TlPbBr3 (I4/mcm) was studied in hybrid DFT (HSE06), where its theoretical Eg equals 2.68 eV.
Within TM, AlMn (Pm-3m, cubic) (uniaxially strained by +0.75% along [111]) is found to have a mean density of states in a window of roughly ±0.2 eV centred on EF of 0.976 states/eV per atom, an average electron speed at the Fermi level of 2.762 10⁵ m/s, a spin polarization around the Fermi energy of -82.30 %, a largest local spin magnetic moment μ_spin of 1.904 μB, a strain energy Es of 0.130 meV per atom and a tension-positive uniaxial stress of 2.214 GPa. Experiment gives unstrained AlMn (τ, P4/mmm) an ordered moment of 1.94 μB (for Mn).
Within DFT (LDA), CLaOs2Zn2 (P4/mmm, tetragonal) is found to have a mean density of states in a window of roughly ±0.2 eV centred on EF of 0.528 states/eV per atom.
Within r2SCAN-L, Ag3IrSr4 (R-3m, rhombohedral) is found to have a volume of 28.0 Å^3/atom.
Within DFT-PBEsol, HfPd2Ti2Zr (I4/mmm, tetragonal) (I4/mmm configuration, 80% heteroatomic pairs) is found to have a formation enthalpy of -0.47 eV atom⁻¹.
Bi3Se4 (R-3m) (-1% biaxial strain in the (0001) plane) was studied in rev-vdW-DF2, where its mean density of states in a window of roughly ±0.2 eV centred on EF equals 0.439 states/eV per atom, its strain energy Es equals 1.247 meV per atom and its half-trace of the in-plane stress tensor (compression negative) equals -0.609 GPa.
NbO6PbSn2 (P4mm, tetragonal) was studied in MACE-MPA-0 (machine-learned potential), where its formation enthalpy equals -1.82 eV atom⁻¹.
Cd4Hf3O12Sn (P-1, triclinic) (uniaxially strained by +3% along [001]) was studied in BEEF-vdW, where its theoretical minimum direct energy gap equals 2.235 eV.
Mn2V (Fd-3m, cubic) was studied in SCAN+rVV10, where its volume equals 11.4 Å^3/atom.
Ge2Te5 (C2/m, monoclinic) was studied in hybrid DFT (HSE06), where its theoretical minimum direct energy gap equals 0.711 eV.
CrSe4Zn3 (P-43m, cubic) (ferromagnetic) was studied in WC, where its mean density of states in a window of roughly ±0.4 eV centred on EF equals 0.470 states/eV per atom, its spin polarization around the Fermi energy equals 99.98 % and its largest local spin magnetic moment μ_spin equals 3.251 μB.
Within vdW-DF3-opt2, AlGeS3 (P-31m) is found to have a theoretical Eg of 1.51 eV.